{"compound": "Sr2SH2", "space_group": "P-3m1", "method": "PET-OMAD-S (machine-learned potential)", "lowest optical phonon at the zone centre (negative if imaginary) [cm⁻¹]": 98.21}
{"compound": "TiNbZr4Zn6", "space_group": "I4/mmm", "method": "r2SCAN", "volume [Å³ per atom]": 17.4}
{"compound": "Ta3Cr", "space_group": "P4/mmm", "system": "-2% biaxial strain in the (100) plane", "method": "r2SCAN", "lattice constant c [Å]": 6.467, "density [g/cm³]": 15.29, "mean distance to the nearest neighbour [Å]": 2.723, "shortest distance from Cr to its first shell of neighbours [Å]": 2.684, "longest distance from Cr to its first shell of neighbours [Å]": 2.684, "strain normal to the (100) plane [%]": 2.468}
{"compound": "In3AlP2Sb2", "space_group": "P3m1", "system": "on the lattice of Ga3AlP2Sb2", "method": "HSE06", "remark": "without LO-TO splitting", "highest zone-center phonon [cm⁻¹]": 497}